Computed values

* Co$_{2}$CaBa$_{2}$O$_{6}$ (R-3m): r2SCAN+U calculated band gap 2.26 eV